Pd5Ni2Sb [I4/mmm] by HSE06 → total magnetic moment per atom 0.4 μB/atom
CsMnOsO6 [P-31m, no. 162] by WC → total magnetic moment per atom 0.2 μB/atom